{"compound": "CH4 adsorbed on the (010) surface of NiSi with mixed Ni/Si termination (lattice parameters b < a < c)", "method": "r²SCAN+rVV10//rev-vdW-DF2", "remark": "the same calculation in rev-vdW-DF2 missed its lab check on binding energies", "harmonic free energy of adsorption at 10 Pa and 200 °C [eV]": 0.65, "harmonic free energy of adsorption at 10 Pa and 300 °C [eV]": 0.80, "harmonic free energy of adsorption at 10 Pa and 400 °C [eV]": 0.95}